First-principles data

compound  space group  system  theory  remark  heat of formation [eV/atom]
Hf3VTe8  R-3m, no. 166  2D sheet, 1-layer  MACE-MPA-0 (machine-learned potential)  doubtful: it includes the strain energy of another functional's geometry  -0.7